Simulation summary

Within HSE, a (101)-cut slab of intermetallic Co₂PtNi₂Al₅ (about 8 Å thick (on the ordered crystal's own axes), with Si for the outermost Al) is found to have a density of states within about 0.2 eV of the Fermi energy of 0.273 states/eV per atom, a spin polarisation near the Fermi level of 2.56 % and a largest on-site spin moment of 1.816 μB.
Within GGA-PBEsol, CoCdC₂O₆ in R3̄, rhombohedral is found to have a largest on-site spin moment of 2.557 μB.
The Co_Au defect (next to 4 Ag, 2 Au and 6 Zn) in intermetallic Au₅Ag₂Zn₅ in C2/m, monoclinic (1 in 15) was studied in HSE (remark: doubtful), where its density of states within about 0.4 eV of the Fermi energy equals 0.250 states/eV per atom.
Within HSE, the Oᵢ[0] defect in lithium strontium silver oxide LiSr₂AgO₄ in P4/mmm, tetragonal (32-atom cell, from the pure elements) (remark: doubtful: it includes the strain energy of another functional's geometry) is found to have an E_f of 0.89 eV.
Within r2SCAN+rVV10, TaNb2Mo4W4 in C2/m is found to have a density of states within about 0.4 eV of the Fermi energy of 0.433 states/eV per atom.
A (010)-oriented surface of intermetallic SrMgAu in Pnma, orthorhombic (6.7 Å film) was studied in HSE (remark: doubtful: it includes the strain energy of another functional's geometry), where its surface energy γ equals 0.68 J m-2.
Within MACE-MPA-0 (machine-learned potential), the strontium ruthenium iridium oxide SrRuIrO₆ in P312, trigonal is found to have a volume per atom of 14.6 Å3/atom.
Within r²SCAN, the Au_In[0] defect (next to 3 Ag, 5 Au and 2 In) in intermetallic Au₃Ag₂In₃ in C2/m, monoclinic (24-atom cell) is found to have a mean outward relaxation of the nearest neighbours around the defect of -0.043 Å and a displacement d_max of the most displaced host atom of 0.161 Å.
The Pb_Bi defect in a sheet of nickel bismuth fluoride NiBi₂F₈ (1 in 6) was studied in HISS (remark: not the ground state), where its calculated widest DOS gap near the Fermi level EF equals 3.232 eV, its calculated energy gap between occupied and unoccupied states equals 1.891 eV, its total spin moment ms of the cell equals 7 μB and its largest on-site spin moment equals 1.815 μB.
Within MS-B86bl, the Zr_Zn defect in copper zinc tin sulfide Cu₂ZnSnS₄ in I4̄2m, tetragonal (1 in 4) (remark: doubtful: it includes the strain energy of another functional's geometry) is found to have a substitution energy of -0.77 eV.
Within r²SCAN, Cd substituting for Zn in ZnReF6 in R-3 (1 in 4) is found to have a substitution energy of 0.50 eV.
Within vdW-DF-cx, the platinum cobalt oxide PtCoO₂ in R3̄m, rhombohedral is found to have a density of states within about 0.4 eV of the Fermi energy of 0.272 states/eV per atom.